First-principles data

monoclinic C₇H₁₅F₆N₂O₂P (P2₁, monoclinic); r2SCAN+rVV10; electrons per atom (filled shells, C 2p) 2.7; band centre from the valence band top (filled shells, C 2p) -5.14 eV; electrons per atom (filled shells, H 1s) 0.6; band centre from the valence band top (filled shells, H 1s) -5.20 eV; electrons per atom (filled shells, P 3p) 0.8; band centre from the valence band top (filled shells, P 3p) -7.66 eV
monoclinic C₅H₄ClNO₃S (P2₁/c, monoclinic); r2SCAN+rVV10; mean Bader basin volume (C) 9.7 Å³; mean Bader basin volume (H) 4.4 Å³; mean Bader basin volume (O) 17.1 Å³; mean Bader basin volume (N) 12.9 Å³; mean Bader basin volume (S) 4.8 Å³; mean Bader basin volume (Cl) 24.5 Å³
tetragonal SrCoZn₂Ga (P4/mmm, tetragonal); r²SCAN; mean interband ε2 from 800 to 2500 nm 10
Ag12Zn3In (P4/mmm); r²SCAN; absorption of a small sphere in water (400 to 700 nm) 26 μm²/μm³; absorption of a small sphere in water (700 to 1350 nm) 1.1 μm²/μm³
orthorhombic FeRuIr (Imm2, orthorhombic); r²SCAN; states at Fermi level with spin-orbit coupling 0.97 per eV per atom; cohesive energy with spin-orbit coupling 5.70 eV/atom
orthorhombic YCrS₃ (Pnma, orthorhombic); r²SCAN; electrons per atom (filled shells, Y 4d) 1.8; electrons per atom (filled shells, Cr 3d) 4.7; band centre from the valence band top (filled shells, Cr 3d) -2.60 eV; electrons per atom (filled shells, S 3p) 4.7; band centre from the valence band top (filled shells, S 3p) -3.39 eV
Li3Mn2FeO6 (C2/m); r2SCAN+U; hole mass (along b) 0.77 m_e; hole mass (along a) 4.9 m_e
tetragonal Ba₂Rh₃AgBi₄ (P4̄m2, tetragonal); r2SCAN+rVV10; width of hyperbolic range 0.00 eV; mean interband ε2 from 800 to 2500 nm 30
ZrMn (Fd-3m); r²SCAN; nearest neighbours (Mn–Mn) 2.61 Å; nearest neighbours (Zr–Mn) 2.92 Å
YTaPt2Sn2 (Pmn21); r2SCAN + spin-orbit coupling; valence spin splitting 0.00 meV; valence spin splitting coefficient α 0.11 eV Å; conduction spin splitting 21 meV; conduction spin splitting coefficient α 0.35 eV Å
Mn4Pd5Zn (P4/mmm); r²SCAN; calculated band gap 0.00 eV
Y7O6F9 (C2); r²SCAN; volume 13.2 Å³/atom
Sc4C2SbTe (P-6m2); r²SCAN; bulk modulus 106 GPa
CsRbPd2O4 (Amm2); r²SCAN; nearest neighbours (Pd–O) 1.96 Å; nearest neighbours (Rb–O) 2.91 Å; nearest neighbours (Cs–O) 2.93 Å
orthorhombic Pd₂NiSi (Cmcm, orthorhombic); r²SCAN; electrons per atom (filled shells, Pd 4d) 9.3; band centre from the Fermi level (filled shells, Pd 4d) -3.62 eV; electrons per atom (filled shells, Ni 3d) 8.9; band centre from the Fermi level (filled shells, Ni 3d) -1.54 eV; electrons per atom (filled shells, Si 3p) 2.8; band centre from the Fermi level (filled shells, Si 3p) -4.95 eV
CuAu2Zn3 (Cmmm); r²SCAN; field gradient Vzz (Cu) 1.61 ×10²¹ V/m²; field gradient's asymmetry (Cu) 0.12; quadrupole coupling size (Cu) 8.57 MHz; highest NQR line (Cu) 4.30 MHz